Simulation summary

| formula | symmetry | system | theory | remark | result |
|---|---|---|---|---|---|
| amorphous InGaZnO4 | - | O atom (neighbours Ga at 1.84 Å (which has 4 O), Zn at 1.86 Å (4 O), In at 2.21 Å (6 O); 2.34 Å from the defect) at an O vacancy holding one H (charge +1; as H on metal; the missing O was bonded to 1 In and 2 Ga; nearest metals Ga at 1.9 Å, Ga at 2.1 Å, In at 2.3 Å, Zn at 2.8 Å and Zn at 3.1 Å) | LAK ΔSCF on r2SCAN geometries | not checked against measurements; a learned potential made the glass; includes a lasting rearrangement of the glass; without the cell's charged background, about 0.2 eV higher per unit of positive charge | O 1s chemical shift in binding energy, referenced to the average of all O sites in the defect-free film -0.03 eV |
| Al-doped HfO2/SiO2 dielectric stack on the (001) surface of silicon | - | O atom (bonded to 1 Si at 1.61 Å and 1 Hf at 1.93 Å with an angle of 156°; 1.5 Å into the amorphous SiO2 from the SiO2/HfO2 interface nearest the channel's upper face) in a stack | PBEsol ΔSCF on HSE06 geometries | atoms' shifts narrowly missed their lab check; one small model of the interface; a final state kept from drawing electrons into an empty level | O 1s core-level shift (CLS) from the average BE inside the amorphous SiO2 covering the channel's upper face -0.66 eV; initial-state component of the O 1s binding-energy shift, referenced to the average peak position inside the a-SiO2 on the channel's top surface 0.02 eV; final-state contribution to the O 1s core-level shift relative to the mean line inside the amorphous SiO2 on the upper face of the channel -0.68 eV |
| cubic In2O3 | - | pair made of interstitial O and a Si atom occupying an In lattice site (O_i–Si_In), charge -1, on the In site with 6 O at 2.13 to 2.23 Å, atom: O with 3 In at 2.07 to 2.10 Å and 1 O at 2.68 Å, 3.1 Å from the defect | r2SCAN ΔSCF | such values missed their lab check | O 1s core-level shift relative to the perfect crystal -1.07 eV; initial-state contribution to the O 1s core-level shift relative to the perfect crystal -1.19 eV; core-hole screening component of the oxygen 1s XPS chemical shift vs. the defect-free crystal 0.12 eV |
| Al2O3/SiO2 on a (001)-oriented silicon substrate | - | O atom (bonded to 1 Si at 1.65 Å and 2 Al at 1.84 to 1.94 Å; 0.7 Å into the amorphous SiO2 from the SiO2/Al2O3 interface nearest the channel's upper face) in a stack | HSE06 ΔSCF | atoms' shifts narrowly missed their lab check; one small model of the interface | O 1s core-level shift (CLS) from the average BE inside the amorphous SiO2 covering the channel's upper face 0.85 eV |
| a-Al2O3-coated a-SiO2 | - | O atom (bonded to 3 Al at 1.78 to 1.94 Å; 3.5 Å from the defect's centre; 3.7 Å into the amorphous Al2O3 from the interface) at an O vacancy (charge 0; 4.4 Å into the amorphous Al2O3 from the interface) in a stack | r2SCAN ΔSCF on HSE06 geometries | atoms' shifts narrowly missed their lab check; one small model of the interface; includes a wider rearrangement of the stack; atoms move off their sites | O 1s core-level shift with respect to the mean binding energy in the interior of a-Al2O3 without the defect 0.23 eV |
| amorphous indium zinc oxide with an atomic In:Zn ratio of 1:1 | - | O atom (neighbours Zn at 1.95 Å (which has 5 O), Zn at 1.98 Å (4 O), Zn at 2.07 Å (5 O), In at 2.24 Å (6 O)), melt-quench model no. 2, without defects | LAK ΔSCF on r2SCAN geometries | not checked against measurements; a learned potential made the glass | O 1s chemical shift in binding energy, referenced to the average of all O sites in the defect-free film -0.35 eV |
| a-Al2O3-coated a-InGa3Zn2O8 | - | O atom (bonded to 3 Al at 1.79 to 1.86 Å; 1.2 Å into the amorphous Al2O3 from the interface) in a stack | PBEsol ΔSCF on HSE06 geometries | atoms' shifts narrowly missed their lab check; one small model of the interface; includes this model's interface dipole | core-level shift (CLS) of O 1s from its mean binding energy at interior sites of the amorphous InGa3Zn2O8 0.44 eV; O 1s XPS shift (initial-state part, referenced to the average peak position inside the amorphous InGa3Zn2O8 film) -0.63 eV; screening contribution to the O 1s binding energy shift relative to the average in the amorphous InGa3Zn2O8 interior 1.07 eV |
| amorphous InGaZnO_x (In/Ga/Zn molar ratio 1/1/4) | - | O atom (of a hydroxyl; neighbours Zn at 2.01 Å (which has 4 O), In at 2.19 Å (6 O), Zn at 2.28 Å (5 O); H at 0.974 Å; 0.97 Å from the defect) at an O vacancy holding two H (charge +2; as one H on metal and a hydroxyl; the missing O was bonded to 2 Ga and 1 Zn; nearest metals Ga at 1.8 Å, Zn at 1.9 Å, Ga at 2.0 Å, Ga at 3.2 Å and Ga at 3.4 Å) | r2SCAN ΔSCF | a learned potential made the glass; without the cell's charged background, about 0.2 eV higher per unit of positive charge | O 1s chemical shift in binding energy, referenced to the average of all O sites in the defect-free film 0.85 eV |
| MIM structure with a monoclinic HfO2(010) dielectric, TiN(001) electrodes and 3.7 × 10¹⁴ cm⁻² of excess O | - | O atom (bonded to 4 Hf at 2.12 to 2.33 Å; 2.5 Å from the defect's centre; 4.3 Å into the monoclinic HfO2(010) from the electrode's outer plane) at an O vacancy (2.0 Å into the monoclinic HfO2(010) from the electrode's outer plane) in a stack | LAK ΔSCF on r2SCAN geometries | atoms' shifts narrowly missed their lab check; one small model of the interface; a lower structure may be missing | O 1s binding energy shift with respect to the same atom without the defect 0.06 eV |
| cation-terminated In0.5Ga0.5As(001) capped with Al2O3 | - | O atom (bonded to 3 Al at 1.77 to 2.12 Å; 2.8 Å from the defect's centre; 2.7 Å into the amorphous Al2O3 from the interface) at an O vacancy (charge 0; 3.3 Å into the amorphous Al2O3 from the interface) in a stack | PBEsol ΔSCF on HSE06 geometries | atoms' shifts narrowly missed their lab check; one small model of the interface; the alloy is an ordered stand-in | O 1s core-level shift with respect to the mean binding energy in the interior of a-Al2O3 without the defect -0.88 eV; O 1s binding energy shift due to initial-state effects, relative to the line averaged over the interior of the amorphous Al2O3 before the defect is introduced -0.22 eV; total minus initial-state O 1s BE shift, both measured from the mean line inside the amorphous Al2O3 with the defect absent -0.66 eV |
| 4H-SiC | P63mc | As on Si's site next to O on C's site, 4H polytype, charge +1, on the C site with 4 Si at 1.88 to 1.90 Å and the Si site with 4 C at 1.88 to 1.89 Å, atom: O with 3 Si at 1.78 to 1.83 Å, part of the defect | r2SCAN ΔSCF | such values missed their lab check | O 1s core-level binding energy shift relative to substitutional O on the C site in charge state +2 -1.28 eV; initial-state contribution to the O 1s core-level shift relative to substitutional O on the C site in charge state +2 -1.82 eV; core-hole screening contribution to the O 1s binding-energy shift with respect to substitutional O_C with charge +2 0.54 eV |
| amorphous InGaZnO_x (In/Ga/Zn molar ratio 3/1/2) | - | O atom (neighbours In at 2.09 Å (which has 5 O), In at 2.15 Å (7 O), Zn at 2.17 Å (5 O), In at 2.18 Å (5 O)), melt-quench model no. 7, without defects | LAK ΔSCF on r2SCAN geometries | not checked against measurements; a learned potential made the glass | O 1s chemical shift in binding energy, referenced to the average of all O sites in the defect-free film 0.00 eV |
| monoclinic ZrO2(001) on amorphous SiO2 | - | O atom (bonded to 3 Zr at 2.05 to 2.10 Å; 5.9 Å into the monoclinic ZrO2 from the interface) in a stack | HSE06 ΔSCF | atoms' shifts narrowly missed their lab check; one small model of the interface | O 1s core-level shift (CLS) referenced to the mean binding energy within the m-ZrO2 layer -0.08 eV |
| HfZrO4 | Pc | interstitial H, polar orthorhombic phase, Hf and Zr in alternate (001) planes, charge -1, atom: O with 2 Hf at 2.07 to 2.26 Å, 2 Zr at 2.13 to 2.49 Å and 2 O at 2.52 Å, 2.1 Å from the defect | HSE06 ΔSCF on r2SCAN geometries | such values missed their lab check | O 1s core-level shift relative to the same site in the perfect crystal -0.17 eV; O 1s core-level shift with respect to the site-averaged pristine bulk value -0.41 eV |
| amorphous InGaZnO_x (In/Ga/Zn molar ratio 1/3/2) | - | O atom (of those within 4 Å) whose 1s level changes most at an O vacancy holding two H (charge 0) | r2SCAN ΔSCF | not checked against measurements; a learned potential made the glass; some sites aren't minima in HSE06; some sites include a lasting rearrangement of the glass | avg. ΔBE(O 1s) (6 sites, vs. mean O BE of the defect-free film) -0.17 eV; XPS binding-energy shift of O 1s from the oxygen average in the defect-free film (lowest value among 6 sites) -0.43 eV; O 1s binding energy minus its mean over O atoms in the defect-free film, highest of 6 sites 0.41 eV; 1σ spread of the O 1s core-level binding-energy shift over 6 sites 0.30 eV |
| amorphous Ga-Zn oxide (Ga:Zn = 2:1) | - | O atom (neighbours Ga at 1.86 Å (which has 4 O), Zn at 1.95 Å (5 O), Ga at 2.03 Å (4 O), Ga at 2.09 Å (5 O); 3.92 Å from the defect) at an O vacancy holding two H (charge 0; as two H on metals; the missing O was bonded to 3 Ga; nearest metals Ga at 1.9 Å, Ga at 2.0 Å, Ga at 2.4 Å, Ga at 3.3 Å and Ga at 3.4 Å) | LAK ΔSCF on r2SCAN geometries | not checked against measurements; a learned potential made the glass | O 1s chemical shift in binding energy, referenced to the average of all O sites in the defect-free film 0.13 eV |
| uncovered (110) face of tungsten | - | O atom (bonded to H and C, and to W of the surface) of intact adsorbed EtCOOH, at a coverage of 0.88/nm² | RPBE ΔSCF on r2SCAN+rVV10 geometries | not checked against measurements | core-level O 1s binding-energy shift (relative to O bonded to H and C in gaseous EtCOOH, after adding the adsorbate-free surface's work function) -1.90 eV |
| uncovered (111) face of aluminum | - | O atom (in CO; bonded to C) of the adsorbed product of the step Ru(dmbd)(CO)3 → Ru(dmbd)(CO)2* + CO* (dmbd = 2,3-dimethylbutadiene), at a coverage of 0.91/nm² | PBEsol ΔSCF on r2SCAN+rVV10 geometries | not checked against measurements; the product may have lower forms | ΔBE(O 1s) vs. O bonded to C in Ru(dmbd)(CO)3(g) (adsorbate-free surface work function added) -2.50 eV |
| hexagonal La2O3 | - | C atom occupying a La lattice site (C_La), charge +1, on the O site with 4 La at 2.37 to 2.45 Å, atom: O with 1 C at 1.31 Å and 3 La at 2.68 to 2.98 Å, 1.3 Å from the defect | PBEsol ΔSCF on r2SCAN geometries | such values missed their lab check | O 1s core-level shift relative to the same site in the perfect crystal 2.24 eV; O 1s core-level shift with respect to the site-averaged pristine bulk value 2.37 eV |
| SiO2 on Si0.75Ge0.25(001) pseudomorphic to Si | - | O atom (bonded to 2 Si at 1.57 to 1.74 Å with an angle of 152°; 3.2 Å from the defect's centre; 2.2 Å into the amorphous SiO2 from the interface) at interstitial H (charge -1; 4.3 Å into the amorphous SiO2 from the interface) in a stack | PBEsol ΔSCF on HSE06 geometries | atoms' shifts narrowly missed their lab check; one small model of the interface; the alloy is an ordered stand-in | O 1s core-level shift with respect to the mean binding energy in the interior of a-SiO2 without the defect -2.15 eV; O 1s binding energy shift due to initial-state effects, relative to the line averaged over the interior of the amorphous SiO2 before the defect is introduced -1.69 eV; total minus initial-state O 1s BE shift, both measured from the mean line inside the amorphous SiO2 with the defect absent -0.46 eV |
| amorphous InGaZnO_x (In/Ga/Zn molar ratio 1/1/2) | - | O atom (neighbours In at 2.03 Å (which has 4 O), Zn at 2.13 Å (4 O), Zn at 2.13 Å (4 O), In at 2.44 Å (6 O); 2.6 Å from the defect) at an O vacancy holding one H (charge +1; as H on metal; the missing O was bonded to 3 In and 1 Zn; nearest metals Zn at 1.9 Å, In at 2.2 Å, In at 2.3 Å, In at 2.7 Å and Zn at 3.6 Å) | LAK ΔSCF on r2SCAN geometries | not checked against measurements; a learned potential made the glass; includes a lasting rearrangement of the glass; without the cell's charged background, about 0.2 eV higher per unit of positive charge | O 1s chemical shift in binding energy, referenced to the average of all O sites in the defect-free film 0.27 eV |
| o-Hf0.5Zr0.5O2(100) on a-SiO2 | - | O atom (bonded to 1 Zr at 2.08 Å and 2 Hf at 2.10 to 2.23 Å; 1.9 Å into the orthorhombic Hf0.5Zr0.5O2 from the interface) in a stack | HSE06 ΔSCF | atoms' shifts narrowly missed their lab check; one small model of the interface; the alloy is an ordered stand-in | O 1s photoelectron peak shift in binding energy, zeroed at the mean line within the orthorhombic Hf0.5Zr0.5O2 film 0.02 eV |
| silanol-terminated SiO2 (α-cristobalite, (101) face) with 4.9 single ≡Si–OH sites per nm² | - | O atom (in CHCl2HfO2; bonded to C and Hf; one of 2 alike) of the adsorbed product of the step O-HfCl3* + HCOOH → O-HfCl2(O2CH)* + HCl (earlier: HfCl4 binds at O-H and loses Cl as HCl), at a coverage of 0.61/nm² | PBEsol ΔSCF on r2SCAN+rVV10 geometries | not checked against measurements; the product may have lower forms | O 1s CLS vs. C-bonded O in gas-phase HCOOH -0.43 eV |
| amorphous InGaZnO_x (In/Ga/Zn molar ratio 4/2/3) | - | O atom (neighbours Zn at 1.86 Å (which has 4 O), Zn at 1.88 Å (4 O), In at 2.05 Å (5 O); 2.45 Å from the defect) at interstitial H (charge -1; as H on metal; nearest metals In at 1.9 Å, In at 2.1 Å, In at 3.0 Å, Zn at 3.3 Å and Ga at 3.6 Å) | HSE06 ΔSCF on r2SCAN geometries | not checked against measurements; a learned potential made the glass; usually not the lowest form at this charge; without the cell's charged background, about 0.2 eV higher per unit of positive charge | O 1s chemical shift in binding energy, referenced to the average of all O sites in the defect-free film -0.68 eV |